- ordered Hf0.5Zr0.5O2 (Pc), magnesium-tungsten pair (Mg(Hf)–W(Hf)), polar orthorhombic phase, Hf and Zr in alternate (001) planes, charge +1, spin 1/2, about C1 symmetry, nucleus: W with 7 O at 1.77 to 2.27 Å, part of the defect, 3.77 Å from the atom with the most spin: PBEsol on HSE06 geometries (remark: transition-metal guests' couplings missed their lab check; the PAW potential made test molecules' isotropic parts too large; the isotropic part lacks core polarization) isotropic ¹⁸³W hyperfine coupling a -1.09 MHz